Simulation summary

1. MgTa2S4 (space group Pnnm): PBEsol volume 17.5 Å³ per atom
2. Ag3SbO4 (space group P4122): HSE06 volume 14.1 Å³ per atom